MeOH adsorbed on Ge(100)-(2×1), with one H on each dimer atom, molecular adsorption, coverage 0.78 nm⁻² / HSE06-D3//r2SCAN+rVV10 (remark: not checked against measurements) / adsorption energy, defined as E(adsorbate/surface) − E(surface) − E(free adsorbate): -0.30 eV
TiCl4 on hydroxylated m-ZrO2(-111) (2.3 terminal OH, 2.3 bridging OH, 2.3 H2O per nm²), molecular adsorption, coverage 0.75 nm⁻² / RPBE-D3//r2SCAN+rVV10 (remark: not checked against measurements; partly dissociated, with a bond stretched by over 18%; a bond of the surface opens) / adsorption energy, defined as E(adsorbate/surface) − E(surface) − E(free adsorbate): -1.71 eV
O2 adsorbed on Ir(111) precovered with 1.9 CH2CHCH2 per nm², 1.03 nm² cell / rev-vdW-DF2 (remark: this method missed its lab check on clean surfaces) / energy of adsorption (negative = exothermic): -1.75 eV / change in adsorption energy relative to the clean surface (positive = weaker binding): -0.16 eV
AlMe2Cl adsorbed on Si(100)-(2×1), with one OH and one H on each dimer, and every OH on the same side of the row, molecular adsorption, coverage 0.85 nm⁻² / HSE06-D3//r2SCAN+rVV10 (remark: not checked against measurements; counts from the monomer, though the vapour can be largely dimers) / adsorption energy, defined as E(adsorbate/surface) − E(surface) − E(free adsorbate): -1.65 eV
WF6 on unpassivated amorphous InGaZnO4, molecular adsorption, coverage 0.86 nm⁻² / HSE06-D3//r2SCAN+rVV10 (remark: not checked against measurements; partly dissociated, with a bond stretched by over 18%; one small patch, and a learned potential made the glass; a bond of the surface opens) / adsorption energy, defined as E(adsorbate/surface) − E(surface) − E(free adsorbate): -2.41 eV
atomic F adsorbed on fluorinated β-Ga2O3(010), with 2.9 terminal F and 8.7 bridging F per nm², at an adsorbate coverage of 0.73 per square nanometre / HSE06-D3//r2SCAN+rVV10 (remark: not checked against measurements; the surface is metastable, as it has a lower form; a bond of the surface opens) / adsorption energy, defined as E(adsorbate/surface) − E(surface) − E(free adsorbate): -1.27 eV / ΔE_ads relative to ½ F2(g): -0.50 eV
HF adsorbate on a hydroxylated monoclinic HfO2(-111) surface with terminal and bridging OH coverages of 2.3 and 2.3 per nm², respectively, molecular adsorption, coverage 0.76 nm⁻² / r2SCAN+rVV10 (remark: not checked against measurements; at best metastable, as a reacted form is lower in r2SCAN+rVV10) / adsorption energy, defined as E(adsorbate/surface) − E(surface) − E(free adsorbate): -0.77 eV
MgCp2 adsorbed on Ru(0001), with a quarter layer of O in hcp hollows (2×2), molecular adsorption, coverage 0.99 nm⁻² / rev-vdW-DF2 (remark: not checked against measurements; partly dissociated, with a bond stretched by over 18%) / adsorption energy, defined as E(adsorbate/surface) − E(surface) − E(free adsorbate): -1.73 eV
atomic H adsorbed on clean Cu(111), at an adsorbate coverage of 1.14 per square nanometre / r2SCAN+rVV10 (remark: this method missed its lab check) / adsorption energy, defined as E(adsorbate/surface) − E(surface) − E(free adsorbate): -2.69 eV / ΔE_ads relative to ½ H2(g): -0.36 eV
trisilylamine adsorbed on hydroxylated rutile SnO2(110), with 4.7 terminal OH and 4.7 bridging OH per nm², coverage 0.78 per nm², intact / r2SCAN+rVV10 (remark: not checked against measurements; depends on the slab's thickness; at best metastable, as a reacted form is lower in r2SCAN+rVV10) / adsorption energy, defined as E(adsorbate/surface) − E(surface) − E(free adsorbate): -0.54 eV
Ru(EtCp)2 adsorbed on amorphous SiO2 with 2.1 OSiMe3 and 2.1 OH per nm², coverage 0.69 per nm², intact / ωB97M-V//r2SCAN+rVV10 (remark: not checked against measurements; one small patch, and a learned potential made the glass) / adsorption energy, defined as E(adsorbate/surface) − E(surface) − E(free adsorbate): -0.94 eV
H2O2 adsorbed on bare NiAl(110), coverage 1.08 per nm², intact / rev-vdW-DF2 (remark: the same calculation in r2SCAN+rVV10 missed its lab check; at best metastable, as a reacted form is lower in r2SCAN+rVV10) / adsorption energy, defined as E(adsorbate/surface) − E(surface) − E(free adsorbate): -0.70 eV